Calculated properties

r²SCAN predicts that monoclinic Ni₈SbAs₂ (No. 12) has an ε1 at 633 nm of -3.6 and an imaginary dielectric function ε2(633 nm) of 20.

r²SCAN gives orthorhombic In₃Nb₁₂Ta (No. 47) an ε1 at 633 nm of -4.9 and an imaginary dielectric function ε2(633 nm) of 26.